{"compound": "polar o-phase (Pca21) Hf0.5Zr0.5O2 (011) film with 6 layers of metal ions and vacuum on both sides", "system": "1 O²⁻ per 75 Å² in excess on the positive surface with an equal deficit on the negative surface, 1×2 cell, Hf and Zr occupying alternate planes, polar along c", "method": "r2SCAN+rVV10", "remark": "not checked against measurements", "effective coordination number in cation layer 1, counted from the positively polarized surface": 5.2, "effective coordination number in cation layer 2, counted from the positively polarized surface": 6.8, "effective coordination number in cation layer 3, counted from the positively polarized surface": 6.8, "effective coordination number in cation layer 4, counted from the positively polarized surface": 6.2, "effective coordination number in cation layer 5, counted from the positively polarized surface": 6.5, "effective coordination number in cation layer 6, counted from the positively polarized surface": 5.1}